Within PET-OMAD-S (machine-learned potential), AlB3AsSb3 [Pmm2] is found to have a formation energy of 0.3 eV/atom.
Within PET-OMat-S (machine-learned potential), orthorhombic TiW2 [Cmme] is found to have a formation energy of 0.0 eV/atom.
Within optB88-vdW, triclinic ordered InAl0.5Ga0.5BAs3 [P1] (remark: doubtful: it includes the strain energy of another functional's geometry) is found to have a formation energy of -0.1 eV/atom.
Within HSE06, YNi2Al3 [P6/mmm] is found to have a formation energy of -0.7 eV/atom.
Within LDA, KLa2RuO6 [C2/m] (remark: not the ground state; doubtful: it includes the strain energy of another functional's geometry) is found to have a formation energy of -2.6 eV/atom.
Within rev-vdW-DF2, TaPt3 [Pm-3m] is found to have a formation energy of -0.5 eV/atom.
La3GeS2 [P-3m1] was studied in r²SCAN+D3(BJ)-ATM+SOC, where its formation energy equals -2.0 eV/atom.
Within PBEsol+SOC, orthorhombic Ca2GeP2 [Cmc21] (remark: doubtful: it includes the strain energy of another functional's geometry) is found to have a formation energy of -0.8 eV/atom.